{"compound": "amorphous InGaZnO4 with a low mass density of 5.24 g cm⁻³", "system": "In atom (neighbours O at 2.05, 2.05, 2.10 and 2.10 Å; nearest metal Zn at 3.24 Å; 3.48 Å from the defect) at interstitial H (charge 0; as H on metal; nearest metals In at 2.3 Å, Ga at 3.1 Å, In at 3.1 Å, Zn at 3.2 Å and In at 3.2 Å)", "method": "LAK on r2SCAN geometries", "remark": "a learned potential made the glass; this form is never the stable one in HSE06", "s-orbital spin population in the atom's PAW sphere [electrons]": -0.001, "p-orbital spin population in the atom's PAW sphere [electrons]": -0.001, "net spin of d character in the atom's projector augmented-wave sphere [electrons]": 0.000}
{"compound": "CH3CH2C(O)CHCHC* + O* → CH3CHC(O)CHCHC* + OH* step on the (211) surface of Rh", "method": "rev-vdW-DF2", "remark": "this method missed its lab check", "activation energy relative to the separately adsorbed reactants [eV]": 1.05}
{"compound": "alpha-quartz SiO2", "space_group": "No. 154", "system": "copper–carbon complex (Cu_i–C_Si), in its lowest form at each charge", "method": "hybrid DFT (HSE06)", "remark": "not checked against measurements", "(0/+) level relative to the valence band maximum [eV]": 4.52, "pressure coefficient of the (+1/0) transition level relative to the valence band maximum [meV/GPa]": 351, "shift per unit pressure of the (+1/0) trap depth measured from the conduction band edge, E_C − E_T [meV/GPa]": -246}
{"compound": "t-Hf0.5Zr0.5O2 (112) slab in vacuum (P42/nmc, 8 cation layers)", "system": "indexed on a 3.6 × 3.6 × 5.2 Å cell, Hf and Zr in alternate planes, with 3 × (O replaced by 2 F) on each face per 37 Å² cell", "method": "r2SCAN+rVV10", "remark": "not checked against measurements", "energy of the uncleaved crystal above the bulk monoclinic phase (space group P21/c) [meV per cation]": 94.9}
{"compound": "cyclo[CCH(O)CH2CHCHCH]* + O* → cyclo[CCH(O)CHCHCHCH]* + OH* on Ru(10-11)", "method": "harmonic transition-state theory on optB88-vdW//rev-vdW-DF2", "remark": "the same calculation in rev-vdW-DF2 missed its lab check on barriers; a much lower path may exist", "log10(k_f/s⁻¹) at 200 °C, per site at unit coverages": -2.8, "log10(k_f/s⁻¹) at 300 °C, per site at unit coverages": 0.1, "log10(k_f/s⁻¹) at 400 °C, per site at unit coverages": 2.1, "log₁₀(k_−1/s⁻¹), reverse step, per site with θ = 1 for each reacting adsorbate, T = 300 °C": 0.9}
{"compound": "a 3-atom Co cluster on bare β-Si3N4(0001)", "system": "lowest form found, unreacted with the surface", "method": "r2SCAN+rVV10", "remark": "this method missed its lab check; a much lower form may have been missed; the surface is metastable, as it has a lower form", "E_b/n relative to isolated adatoms (positive = attractive) [eV]": -0.05, "energy required to detach a single atom from the cluster onto the bare surface as an isolated adatom [eV]": 0.26, "average binding energy per atom of the supported cluster, free-atom reference (positive = bound) [eV]": 4.55}
{"compound": "Mo growth on Mo(110) by thermal ALD with CpMo(η³-allyl)(CO)2 as the precursor and O2 followed by NH3 as co-reactants", "system": "doses: 10 Pa for 2 s then 100 Pa for 10 s then 100 Pa for 10 s, with 5 s purges", "method": "a mean-field microkinetic model on RPBE//rev-vdW-DF2 (worse than guessing on published processes)", "remark": "this model missed its lab check; the precursor already loosens a ligand as it lands; the model has no sink for the precursor's carbon, so any that stays limits growth; no sign that the precursor is stable; saturation is unsure, as dense layers rebuild the surface", "T_max of the ALD window (temperature scan from 50 to 400 °C) [°C]": 400}
{"compound": "H-terminated Si(001)-(2×1) with one subsurface C atom directly below the reaction site", "system": "reaction BH3(g) + H* → BH2* + H2(g) (exchange with a surface group; the two bonds swap partners) at a surface Si atom, 2.36 nm² cell", "method": "r2SCAN+rVV10", "B-Si bond length of the newly formed bond in the product [angstrom]": 1.90}